Simulation summary

one Ag atom filling a monovacancy 5.2 Å beneath the Mo(111) surface / BEEF-vdW on rescaled rev-vdW-DF2 geometries (remark: the same calculation in rev-vdW-DF2 missed its lab check on pure metals) / formation energy of substitutional Ag on the Mo site (referenced to the elemental solids): 2.32 eV
o-Hf₀.₅Zr₀.₅O₂ layer with a TiN(111) electrode on each side, interstitial H (1.8 Å into the orthorhombic Hf0.5Zr0.5O2 from the electrode's outer plane that the polarization points away from; nearest its centre are H at 0.0 Å, Ti at 1.8 Å and Hf at 2.0 Å) in a stack / PBEsol on r²SCAN geometries (remark: atoms' shifts narrowly missed their lab check; one small model of the interface; the stack's own moments are left out) / Ti 2p ΔBE due to the defect (initial state, single atom, r = 1.8 Å from the defect centre): 0.03 eV / Hf 4f ΔBE due to the defect (initial state, single atom, r = 2.0 Å from the defect centre): -0.15 eV / O 1s ΔBE due to the defect (initial state, single atom, r = 2.2 Å from the defect centre): -0.03 eV / Hf 4f ΔBE due to the defect (initial state, single atom, r = 2.2 Å from the defect centre): -0.05 eV / O 1s ΔBE due to the defect (initial state, single atom, r = 2.5 Å from the defect centre): -0.05 eV / O 1s ΔBE due to the defect (initial state, single atom, r = 2.6 Å from the defect centre): -0.16 eV
hafnium nitride [Fm3̄m], under (111)[112̄] shear, all other stress components relaxed / r²SCAN (remark: past the first instability in r2SCAN) / deformation energy (28% strain in shear): 456.7 meV per atom / deformation energy (31.5% strain in shear): 552.8 meV per atom / deformation energy (35% strain in shear): 652.8 meV per atom / deformation energy (38.5% strain in shear): 756.2 meV per atom / deformation energy (42% strain in shear): 861.5 meV per atom / deformation energy (45.5% strain in shear): 972.3 meV per atom
α-cristobalite SiO2(101) with 4.9 single silanols per nm², reaction O-H* + Co(acac)2 → O-Co(acac)* + Hacac (first ligand exchange), 1.63 nm² cell / rev-vdW-DF2//r²SCAN+rVV10 (remark: not checked against measurements) / energy cost of desorbing the gaseous product from the surface: 0.90 eV